HSE03 run on HgSb2 (space group P-3m1, No. 164), bismuth on the antimony site, doped with 8.33% bismuth finished: near-Fermi-level density of states (DOS, window half-width ≈ 0.4 eV) = 0.295 states/eV per atom